DFT results

compound & symmetry & case & functional & remark & result \\
\hline
gaseous IF7⁺ & - & doublet, in loosely held pieces, cation of: iodine heptafluoride & ωB97X-D3(BJ) & - & zero-point energy E_ZP 0.466 eV; lowest harmonic vibrational frequency 44 1/cm; highest vibrational frequency in the harmonic approximation 814 1/cm \\
gaseous AgCl(CNMe) & - & name: chloro(methyl isocyanide)silver & ωB97M-V//ωB97X-D3(BJ) & not checked against measurements & VIE 9.15 eV; adiabatic ionisation potential (AIP) 9.08 eV; electron affinity E(optimized neutral) − E(optimized anion) 0.57 eV; anion vertical detachment energy 1.66 eV \\
organosilicate glass (SiCOH) with CH2 as a quarter of its bridges (modelled as Si32C16O48H32) & - & one H2O molecule, at one cell's lowest site, centred 2.19 Å from the nearest atom of the undisturbed glass, closest contact H to O 1.96 Å, at rest & r²SCAN+rVV10 & the glass is a bond-switching model & harmonic vibrational frequency of the guest's 7th highest mode with the glass atoms frozen 160 1/cm; harmonic vibrational frequency of the guest's 8th highest mode with the glass atoms frozen 140 1/cm; harmonic vibrational frequency of the guest's 9th highest mode with the glass atoms frozen 120 1/cm \\
TiF2(ads) → TiF(ads) + F(ads) on Al-terminated γ-TiAl(110) & - & - & optB88-vdW//rev-vdW-DF2 & this method puts whole depositions too far uphill & Δ_rE for separately adsorbed species 0.85 eV \\
wurtzite AlN co-doped with Hf on 8.33% of cation sites and C on 8.33% of anion sites & - & stress-free, one quasi-random Al44Hf4C4N44 cell & r²SCAN & the same calculation in r2SCAN+rVV10 missed its lab check & kt² 10.3 % \\
CoMo3B3 & Cmcm & r2SCAN structure, axes a < b < c & LAK & - & Sharvin conductance per unit area through the (111) plane 0.502 ×10¹⁵ S/m² \\
monoclinic HfO2 & P2_1/c & C_O-H_i complex, on the O site with 3 Hf neighbours at a mean 2.08 Å, net spin 0 μB at charge +3 and 1 μB at charge +2, in a metastable form at charge +2 & DD-r²SCAN + one-dimensional multiphonon theory with HSE06 coupling & it has rearranged away from the named sites; one charge is never the lowest (negative U); the carrier changes its orbital on the way; from an extrapolated curve; near or past the s-wave limit, so it only shows fast capture; such values missed their lab check badly, and real capture can be far faster & electron-capture cross section of the +3 charge state at 300 K, direct multiphonon process 1.4e-13 cm² \\
H-precovered GaN(0001) & - & neutral Al atom on Ga's site, H on three top atoms in four, 1.05 nm² cell & RPBE//r²SCAN+rVV10 & r2SCAN+rVV10 missed its lab check & segregation energy from the fifth atomic layer to the top atomic layer (a covered site) (negative if favourable) 0.57 eV; segregation energy from the fifth atomic layer to the top atomic layer (a threefold site) (negative if favourable) 0.39 eV; third-atomic-layer segregation energy referenced to the fifth atomic layer (negative if exothermic) 0.00 eV \\
Ru substituting for Sc at the Σ5 (210)[001] symmetric tilt grain boundary in L12 Al3Sc & - & substituting on the most compressed Sc site, one solute atom per 1.12 nm² & r²SCAN & not checked against measurements & solute segregation energy, referenced to a substitutional site in bulk Al3Sc (negative values favour segregation) -0.73 eV \\
N dangling bond (backed by three Ga) with added H near the interface of Al2SiO5 on GaN(0001) & - & 1.2 Å into the GaN from interface 2, the N face, (000-1), of GaN against Al2SiO5 & r²SCAN & one site in one model; this method missed its lab check & bond length N-H (q = 0) 1.022 Å; nitrogen–hydrogen harmonic stretching wavenumber, charge state 0 3423 1/cm; N-H stretching-mode wavenumber including anharmonicity, charge state 0 3276 1/cm; harmonic N–D stretching frequency, charge state 0 2501 1/cm; anharmonic stretch wavenumber of the N-D bond, charge 0 2422 1/cm \\
KTaO3 with the perovskite structure & - & (001) film at +1% biaxial strain, space group Amm2, pseudocubic axes a ≤ b, single domain at 0 K and fixed strain & GGA-PBEsol & the same calculation in r2SCAN+rVV10 missed its lab check; the cell is polar, so this may be a frozen ferroelectric's response; the soft mode is very sensitive to the pseudopotentials & average static permittivity ⟨ε_s⟩ 97.0; out-of-plane ε(0) 93.5; static k-value in the a direction 98.7; total (electronic + ionic) dielectric constant along b 98.8; static ε_r along c 93.5 \\
gas-phase reaction GaH3(PH3) → GaH3 + PH3 & - & - & PBE0-D3(BJ) & this method missed its lab check & DH_298 (bond dissociation enthalpy) 55.6 kJ mol⁻¹; reaction entropy ΔS_r (298 K, 1 bar) 122 J/(mol K) \\
amorphous gallium-zinc oxide (1:1 Ga:Zn) & - & Zn atom (bonded to 4 O at 1.98 to 2.09 Å), defect-free, quenched sample 1 & LAK on r²SCAN geometries & such values missed their lab check; a learned potential made the glass & ⁶⁷Zn quadrupole coupling C_Q (eQV_zz/h) 7.4 MHz \\
gas-phase dissociative ionization e⁻ + 4-FC6H4NH2 → C6H6N (SMILES Nc1cc[c]cc1) + F⁺ + 2 e⁻ & - & parent molecule: 4-fluoroaniline & r²SCAN-D4//ωB97X-D3(BJ) & - & reaction threshold energy from thermochemistry at 0 K 22.82 eV \\
AlN(0001) with 3/4 ML of F (1 ML = one per top-layer Al atom) & - & surface N atom (bonded to 4 Al; 2.5 Å below the surface's top heavy atom; one of 5 alike) & HSE06 ΔSCF on r²SCAN+rVV10 geometries & its lab check passed, but had no case like this; the slab has an unscreened polarization field & N 1s core-electron binding energy (CEBE) relative to vacuum after calibration to a single measured line 403.04 eV \\
[MoO3(C2H3O2)(C2H4O2)]- (solvent: water) & - & distorted octahedral, singlet, ligand bound by 3 carboxyl O, protonated at carboxyl O; ligand, in any protonation state: acetate & ωB97M-V/SMD//B3LYP-D4 with no outer waters & - & min. Wiberg BO for Mo–O(carboxyl) 0.16; highest WBI among the bonds from Mo to the ligand's carboxyl O atoms 0.29; lowest Mo–oxo Wiberg bond index 1.35; maximum Mo–O(oxo) Wiberg bond index (WBI) 1.61 \\
gas-phase reaction Si(CH3)3(NHSi(CH3)3) + HOSiH2OSiH2OH → Si(CH3)3(OSiH2OSiH2OH) + Si(CH3)3(NH2) & - & second reactant: a molecular model of a pair of neighbouring silanols; surface modeled: silica & ωB97X-D3(BJ) & - & r(Si–N) of the reacting bond in the first reactant 1.73 Å; first-reactant Mayer bond order for the Si–N bond that undergoes reaction 1.08; q_Hirshfeld(Si) at the reaction site in the first reactant 0.42 e; reacting H-O bond distance in reactant 2 0.97 Å; Mayer bond order (MBO) of the reactive H–O bond in the second reactant 0.93 \\
non-crystalline Si3N4 with 4.3 surface NH2 and 4.3 surface NH per square nanometer & - & reaction N-H* + HfCp2Cl2 → N-Hf(C5H5)2Cl* + HCl (HfCp2Cl2 = dichlorobis(cyclopentadienyl)hafnium) at a full inhibitor layer of acetic acid (bound by AcOH + NH2* → C2H3O2* + NH3; 4.3 per nm²), 1.16 nm² cell, gas at 10 Pa & transition-state theory on r²SCAN+rVV10 & not checked against measurements; a higher saddle may lie on the way; a spectator ligand has slipped on or left its metal; its edge-sharing tetrahedra may be unusually reactive; one patch of a glass that a learned potential made; the slab has a lower form; with estimated vibrations & log10 of the net rate per site in s⁻¹ at 150 °C, for this reaction in the absence of competing ones -35.3; log10 of the net rate per site in s⁻¹ at 250 °C, for this reaction in the absence of competing ones -29.1; log10 of the net rate per site in s⁻¹ at 350 °C, for this reaction in the absence of competing ones -24.8 \\
perovskite SrHfO3 with 4 Ca for Sr in 8 formula units & - & one quasi-random cell, stress-free, space group Pm, pseudocubic axes a ≤ b ≤ c & GGA-PBEsol & not checked against measurements; the perovskite cell's tilts and polarity may come from its cation order & average M–X–M angle between connected octahedra 150.7 degrees; maximum deviation of the cell angles from 90° 1.1 degrees \\
gas-phase ion-pair formation e⁻ + c-C3F6 → C3F5⁺ (SMILES F[C]1C(F)(F)C1(F)F) (rearranged) + F⁻ + e⁻ & - & parent molecule: hexafluorocyclopropane & CCSD(T)//ωB97X-D3(BJ) & not checked against measurements & reaction threshold energy from thermochemistry at 0 K 8.30 eV \\
reaction of Nb(CH3)3Cl2 with SiH4 to form Nb(SiH3)(CH3)3Cl and HCl in the gas phase & - & - & PBE0-D3(BJ)//ωB97X-D3(BJ) & not checked against measurements & activation enthalpy at 298 K relative to the separated reactants on the singlet surface 151.6 kJ mol⁻¹ \\
a-In–Ga–Zn–O with cation ratio In:Ga:Zn = 4:2:3 & - & O atom (bonded to 3 In and 1 Zn; 3.18 Å from the defect) at an O vacancy (charge 0; the missing O was bonded to 1 In and 2 Ga; nearest metals Ga at 1.5 Å, In at 1.7 Å, Ga at 2.9 Å, In at 3.0 Å and Zn at 3.2 Å) & HSE06 on r²SCAN geometries & such values missed their lab check; a learned potential made the glass & NQCC C_Q for ¹⁷O -2.75 MHz \\
the reaction NbCl5* + SiCl3* → NbCl4* + SiCl4* on Si-terminated NbSi2(10-12) & - & - & harmonic transition-state theory on RPBE//rev-vdW-DF2 & the surface itself rearranges; a much lower path may exist; further bonds break past the saddle & log₁₀(k_1/s⁻¹), forward step, per site with θ = 1 for each adsorbed reactant, T = 200 °C -3.3; log₁₀(k_1/s⁻¹), forward step, per site with θ = 1 for each adsorbed reactant, T = 300 °C -0.5; log₁₀(k_1/s⁻¹), forward step, per site with θ = 1 for each adsorbed reactant, T = 400 °C 1.5; log10 of the reverse rate constant in s⁻¹ at 300 °C, per site at unit coverages -2.1 \\
the reaction WOF4* + SiH3* → WOF3* + SiH3F* on W(110) & - & - & rev-vdW-DF2 & this method puts whole depositions too far uphill & Δ_rE for separately adsorbed species -1.07 eV \\
5-atom In cluster on the Al(111) surface & - & lowest form found, unreacted with the surface & r²SCAN+rVV10 & this method missed its lab check & energy gain per atom on clustering of isolated adatoms (positive if clustering is favorable) 0.23 eV; cohesive energy per atom of the adsorbed cluster, including its bonding to the surface, vs. free atoms (positive = bound) 2.64 eV; energy to split into supported clusters of 3 and 2 atoms 0.45 eV \\
C54-TiSi2 & - & vacancy-assisted diffusion of substitutional Ni on Ti sites, path: the lowest for long-range travel along one line & RPBE & not checked against measurements & diffusion barrier 3.65 eV; activation volume for migration (positive when the barrier increases with pressure) 11.0 Å³; strain derivative of the migration barrier for biaxial strain in the (001) plane (tensile positive) -157 meV/%; change in migration barrier per unit tensile strain, uniaxial stress along [100] -37 meV/% \\
a-InGaZnO4 at a low density of 5.24 g/cm³ & - & O atom (bonded to 2 Ga and 1 Zn; 3.48 Å from the defect) at interstitial H (charge +1; as a hydroxyl; nearest metals Ga at 2.4 Å, Zn at 2.5 Å, Ga at 2.7 Å, Ga at 3.4 Å and Zn at 3.5 Å) & HSE06 on r²SCAN geometries & such values missed their lab check; a learned potential made the glass & NQCC C_Q for ¹⁷O 5.85 MHz \\
ferroelectric TaLiO3 & - & Al_Ta defect & HSE & this charge state isn't settled & shortest Al–O separation, defect charge +4 1.73 Å; displacement of Al from the lattice site in charge state +4 0.71 Å; shortest Al–O separation, defect charge +3 1.73 Å; displacement of Al from the lattice site in charge state +3 0.71 Å; shortest Al–O separation, defect charge +2 1.73 Å; displacement of Al from the lattice site in charge state +2 0.63 Å \\
gas-phase dissociative electron attachment e⁻ + Hf(NH2)2(NMe2)2 → Hf(NH2)2(NMe2)⁻ + NMe2 & - & - & ωB97M-V//ωB97X-D3(BJ) & not checked against measurements & reaction threshold energy from thermochemistry at 0 K 3.88 eV \\
Al(CH3)3Cl(ads) → Al(CH3)3(ads) + Cl(ads) on Al-terminated RuAl(100) & - & - & harmonic transition-state theory on rev-vdW-DF2 & this method missed its lab check on barriers; an adsorbate has partly split & log10 of the rate constant of the forward reaction in s⁻¹ at 200 °C 12.1; log10 of the rate constant of the forward reaction in s⁻¹ at 300 °C 12.2; log10 of the rate constant of the forward reaction in s⁻¹ at 400 °C 12.3 \\
pristine CoSi2(111) terminated by a complete Si–Co–Si triple layer & - & Si atom (in F3Si; bonded to 3 F, and to Co of the surface) of reacted SiF4 (split into F3Si (on Co) and F (on Si)), coverage 0.91 per nm² & PBEsol ΔSCF on r²SCAN+rVV10 geometries & not checked against measurements; other products may be lower & silicon 2p3/2 core-electron binding energy shift (ΔCEBE) from Si bonded to 4 F in gaseous SiF4, after addition of the work function of the surface without adsorbate -5.00 eV \\
H-covered Si(110) & - & reaction Ge2H6(g) + H* → GeH3* + GeH4(g) (exchange with a surface group; the molecule's Ge atom gives one of its own H atoms to the leaving group, and takes the surface's) at a surface Si atom, 1.25 nm² cell & transition-state theory on ωB97M-V//r²SCAN+rVV10 with a CCSD(T) cluster correction & not checked against measurements; a lower path may exist & log k (base 10, s⁻¹) referenced to the adsorbed state, T = 800 °C 5.7 \\